With r2SCAN+U+rVV10, we obtain for Co2O3 in #119 a maximum local magnetic moment of 2.68 μ_B, a μ_0M of 0.00 T and a FM stabilisation energy against the most favourable competing order of -299 meV per magnetic atom.
Calculations on MnCr2C in #62 with r2SCAN (remark: the magnetic order is undecided) yield a maximum local magnetic moment of 2.56 μ_B, a μ_0M of 0.25 T, an absolute value of the spin polarization at E_F of 28 % and a FM stabilisation energy against the most favourable competing order of 4 meV per magnetic atom.
With r2SCAN+U, we obtain for NiLu2O4 in #55 a maximum local magnetic moment of 1.68 μ_B, a μ_0M of 0.00 T and a FM stabilisation energy against the most favourable competing order of -2 meV per magnetic atom.
With r2SCAN+U, we obtain for TiScMnO5 in #62 a maximum local magnetic moment of 3.36 μ_B, a μ_0M of 0.00 T and a FM stabilisation energy against the most favourable competing order of -28 meV per magnetic atom.
With r2SCAN, we obtain for ZnPdMn in #123 a maximum local magnetic moment of 4.03 μ_B, a μ_0M of 0.00 T, an absolute value of the spin polarization at E_F of 0.00 % and a FM stabilisation energy against the most favourable competing order of -21 meV per magnetic atom.
With r2SCAN+U+rVV10, we obtain for SnHfCoO6 in #2 a maximum local magnetic moment of 1.04 μ_B, a μ_0M of 0.00 T and a FM stabilisation energy against the most favourable competing order of -13 meV per magnetic atom.
With r2SCAN, we obtain for CrRu3Si2 in P-3m1 a maximum local magnetic moment of 2.35 μ_B, a μ_0M of 0.00 T and a FM stabilisation energy against the most favourable competing order of -72 meV per magnetic atom.
With r2SCAN, we obtain for ZrAl2NiN4 in #7 (remark: the magnetic order is undecided) a maximum local magnetic moment of 1.47 μ_B, a μ_0M of 0.05 T and a FM stabilisation energy against the most favourable competing order of -144 meV per magnetic atom.
With r2SCAN+U, we obtain for TiEuPrO4 in #4 (remark: 4f moments left out; the magnetic order is undecided) a maximum local magnetic moment of 6.62 μ_B, a μ_0M of 0.95 T and a FM stabilisation energy against the most favourable competing order of 0.0 meV per magnetic atom.
With r2SCAN, we obtain for Al13Mn2 in #2 a maximum local magnetic moment of 2.23 μ_B, a μ_0M of 0.00 T, an absolute value of the spin polarization at E_F of 0.00 % and a FM stabilisation energy against the most favourable competing order of -57 meV per magnetic atom.
As measured, ScMnO3 (hexagonal, P63cm) has an ordered moment of 4 μB (for Mn, 4.2 K, approximate). With r2SCAN, we obtain for ScMnO3 in #160 (remark: the magnetic order is undecided) a maximum local magnetic moment of 3.08 μ_B and a μ_0M of 0.00 T.
Calculations on L10 IrMn in #123 with r2SCAN yield a maximum local magnetic moment of 3.42 μ_B, a μ_0M of 0.00 T, an absolute value of the spin polarization at E_F of 0.00 % and a FM stabilisation energy against the most favourable competing order of -185 meV per magnetic atom.
With r2SCAN+U+rVV10, we obtain for FeGeF7 in #20 a maximum local magnetic moment of 4.09 μ_B, a μ_0M of 0.00 T and a FM stabilisation energy against the most favourable competing order of -45 meV per magnetic atom.
Calculations on Mn4CsNCl6 in #216 with r2SCAN+U+rVV10 yield a maximum local magnetic moment of 3.89 μ_B, a μ_0M of 0.00 T and a FM stabilisation energy against the most favourable competing order of -133 meV per magnetic atom.
Calculations on IrCoTi4 in #123 with r2SCAN (remark: the magnetic order is undecided) yield a maximum local magnetic moment of 1.25 μ_B, a μ_0M of 0.00 T, an absolute value of the spin polarization at E_F of 0.00 % and a FM stabilisation energy against the most favourable competing order of 0.0 meV per magnetic atom.
Calculations on Cr3CaRb3CsBr6Cl6 in #148 with r2SCAN+rVV10 yield a maximum local magnetic moment of 3.53 μ_B, a μ_0M of 0.25 T and a FM stabilisation energy against the most favourable competing order of 44 meV per magnetic atom.